{"formula": "rock-salt magnesium selenide", "case": "neutral copper at an interstitial site, 54-site supercell", "xc": "DFT (r2SCAN)", "largest host-atom relaxation distance [Å]": 0.248}